Simulation summary

With HSE06 hybrid DFT, we obtain for the (010) surface of CuSnSbSe3 (P21/m) (4.0 Å film) an electron affinity χ of 4.0 eV.
With HSE12s, we obtain for Ni replacing Ga in molybdenum gallium carbide (Mo₂Ga₂C) (P6₃/mmc) (1/16 substitution) an electronic DOS in a window of about ±0.4 eV centered on the Fermi energy of 0.372 states/eV per atom.
Calculations on the HgZn₂SSe₂(010) surface (Cm) (4.0 Å thick film) with WC yield a surface energy of 0.4 J/m^2.
With r2SCAN meta-GGA, we obtain for the Pb₂CdSeTe₂(100) surface (C2/m) (13.0 Å thick film) a surface energy of 0.3 J/m^2.
With r2SCAN meta-GGA, we obtain for the intermetallic Ti₄CoCu₃(100) surface (I4mm) (8.6 Å thick film) a work function Φ of 4.2 eV.
With PET-OMat-S (machine-learned potential), we obtain for intermetallic LaYIrGa (Amm2) a Voigt–Reuss–Hill shear modulus of 17.53 GPa, a Young's modulus (Voigt–Reuss–Hill average) of 48.79 GPa, a ν_VRH of 0.391, a longitudinal wave velocity of the polycrystalline aggregate of 3.431 km s⁻¹, a transverse sound velocity vt of the polycrystalline aggregate of 1.449 km s⁻¹ and a θD from the mean sound velocity of 168.3 K.
Calculations on W replacing Ti in lithium niobate-type magnesium metatitanate (1/8 substitution) with evGW0@r2SCAN yield a calculated max. energy gap near EF of 3.516 eV. In experiments on undoped MgTiO3 (geikielite, R-3), the band gap is 3.7 eV.
Calculations on the (110) surface of MgHfZrPd (P4mm) (11.5 Å film) with MGGAC yield a work function Φ of 4.0 eV.
With DFT-LDA, we obtain for the (100) facet of lead tin selenide (PbSn₄Se₅) (C2/m) (18.3 Å thick film) (remark: doubtful: it includes the strain energy of another functional's geometry) a surface energy of 0.5 J/m^2.
With HSE12s, we obtain for intermetallic RhPd₃ (Pm3̄m) an electronic DOS in a window of about ±0.4 eV centered on the Fermi energy of 1.021 states/eV per atom.
With DFT (PBEsol), we obtain for ordered Cs₀.₅K₀.₅CdSb₀.₅As₀.₅ (P1) a V/N of 32 Å^3/atom.
With DFT (PBEsol), we obtain for Nb at a substitutional site in nickel (1/27 substitution) an electronic DOS in a window of about ±0.4 eV centered on the Fermi energy of 1.448 states/eV per atom, a spin polarisation of the electronic states near the Fermi level of -52.01 % and a highest spin moment of any atom of 0.615 Bohr magnetons.
With HSE06 hybrid DFT, we obtain for Si replacing Al (next to 6 Al, 2 Cu and 4 W) in intermetallic W₂RuCuAl₄ (Pmm2) (1/16 substitution) (remark: doubtful: the cells may differ in a second way, such as a distortion that only some of them made, so their differences needn't come from the stated change) an electronic DOS in a window of about ±0.4 eV centered on the Fermi energy of 0.316 states/eV per atom.
Calculations on the (010) surface of LaCoC2 (Cc) (10.8 Å film) with DFT (PBEsol) yield an electron affinity χ of 3.0 eV.
Calculations on Ga substituting for Ni in inverse spinel NiFe2O4 (Imma) (1 in 4) with r2SCAN+rVV10 (remark: doubtful: it includes the strain energy of another functional's geometry) yield a substitution energy of -2.2 eV.
With DFT (PBEsol), we obtain for the intermetallic Y₂ZnGa₃(112̄0) surface (P3m1) (8.7 Å thick film) a work function Φ of 4.2 eV.
With r2SCAN meta-GGA, we obtain for Al replacing As in Zr₃CAs (Cmcm) (1/6 substitution) an electronic DOS in a window of about ±0.4 eV centered on the Fermi energy of 0.474 states/eV per atom.
Calculations on ordered InAlTe₂.₅S₀.₅ (Cm) with rVV10 yield a V/N of 32 Å^3/atom.
Calculations on intermetallic Nb₂MnRu₃ (P4/mmm) with AM05 yield an electronic DOS in a window of about ±0.4 eV centered on the Fermi energy of 0.786 states/eV per atom, a spin polarisation of the electronic states near the Fermi level of 12.56 % and a highest spin moment of any atom of 3.492 Bohr magnetons.
With r2SCAN meta-GGA, we obtain for the (001) facet of yttrium cobalt tin germanide (YCo₄Sn₂Ge₄) (I4̄2m) (12.5 Å thick film) a work function Φ of 4.9 eV.
Calculations on the intermetallic LaYRuPd(110) surface (F4̄3m) (4.9 Å thick film) with PBEsol+DMFT yield a maximum PM-phase persistent d-shell moment of 0.107 Bohr magnetons, a maximum equal-time d-shell moment of 1.472 Bohr magnetons and a m*/m_band of 1.062.
Calculations on the (101̄0) facet of scandium aluminum nitride (ScAl₅N₆) (P31m) (4.8 Å thick film) with HSE06 hybrid DFT yield a valence band maximum below the vacuum level of 6.4 eV.
Calculations on a neutral Mn-on-Pt antisite (next to 1 Fe, 3 Mn and 8 Ni) in Mn3FePt2Ni6 (Pmm2) (24-atom cell) with r2SCAN meta-GGA yield an electronic DOS in a window of about ±0.4 eV centered on the Fermi energy of 0.494 states/eV per atom, a spin polarisation of the electronic states near the Fermi level of -27.05 %, a net μ_spin per cell of 41.81 Bohr magnetons and a highest spin moment of any atom of 3.842 Bohr magnetons.
Calculations on a neutral N interstitial in Nb15In (Pm-3m) (32-atom cell) with SOGGA yield an electronic DOS in a window of about ±0.4 eV centered on the Fermi energy of 1.038 states/eV per atom.
Calculations on N substituting for O (site 4 of 7) in Na2ZrGe2O7 (P-1) (1 in 14) with DFT (PBEsol) yield a net μ_spin per cell of 1 Bohr magnetons and a highest spin moment of any atom of 0.609 Bohr magnetons.
Calculations on the intermetallic Y₄Pd₂Ag(101̄1) surface (R3̄m) (12.6 Å thick film) with BLYP yield an electronic DOS in a window of about ±0.2 eV centered on the Fermi energy of 0.867 states/eV per atom.
With Stillinger-Weber (force field), we obtain for ordered Cd₀.₂₅Hg₀.₇₅Se₀.₂₅S₀.₇₅ (R3m) a V/N of 26 Å^3/atom.
With vdW-DF3-opt2, we obtain for Pt replacing Cu in intermetallic Ag₅Cu (Amm2) (1/6 substitution) a substitution energy of -0.4 eV.
With HSE06 hybrid DFT, we obtain for the (100) surface of Rb2PBr5 (I4mm) (11.6 Å film) an electron affinity χ of 3.1 eV.
With r2SCAN meta-GGA, we obtain for Y₂Cr₃FeCo₂C₂ (Fmmm) (remark: not the ground state; doubtful) a V/N of 13 Å^3/atom.
With HSE06 hybrid DFT, we obtain for Sn replacing Ti in C54 titanium disilicide (1/12 substitution) (remark: doubtful: it includes the strain energy of another functional's geometry) a substitution energy of 5.2 eV.
With r2SCAN meta-GGA, we obtain for the intermetallic Ca₅Zn₄Ga(110) surface (P4/mmm) (10.2 Å thick film) an average nearest-neighbor distance of 3.019 angstrom, a slab thickness d between the centres of the outermost atoms of 8.105 angstrom and a minimum atomic pair distance r_min of 2.984 angstrom.